Computed values

FeCoAs2 in Pmn21 / PW91 (remark: doubtful: it includes the strain energy of another functional's geometry) / formation energy -0.29 eV/atom
NbMo in #221 / PBE / formation energy -0.13 eV/atom
HfTiGe2 in #38 / PBEsol / formation energy -0.53 eV/atom
GeSb2S2Te2 in #160, isolated sheet, 1-layer-thick film / rev-vdW-DF2 / formation energy -0.12 eV/atom
WTiSe4 in Pmma / r2SCAN+D3(BJ) / formation energy -0.82 eV/atom
Cs2MnS2 in Ibam / MACE-MPA-0 (machine-learned potential) / formation energy -0.99 eV/atom
WMo2Si6 in #21 / r2SCAN / formation energy -0.38 eV/atom
ZrSSe in #156 / LDA (remark: doubtful: it includes the strain energy of another functional's geometry) / formation energy -1.51 eV/atom
TaNb3N4 in P-6m2 / PBEsol / formation energy -1.34 eV/atom
BiSbI6 in #149 / LDA (remark: doubtful: it includes the strain energy of another functional's geometry) / formation energy -0.77 eV/atom
In2PSb in #8 / PBEsol (remark: doubtful: it includes the strain energy of another functional's geometry) / formation energy -0.13 eV/atom
Pd2SeS3 in Pc / PBE (remark: doubtful: it includes the strain energy of another functional's geometry) / formation energy -0.24 eV/atom
InGaAl2O6 in #146 / PBE+D3(BJ) / formation energy -2.36 eV/atom
Sr2CN2Cl2 in #12 / revPBE+D3(BJ) (remark: doubtful: it includes the strain energy of another functional's geometry) / formation energy -1.72 eV/atom
LiCuHgI4 in #16 / PBE / formation energy -0.64 eV/atom
W3MoS6O2 in #8 / LDA (remark: doubtful: it includes the strain energy of another functional's geometry) / formation energy -1.38 eV/atom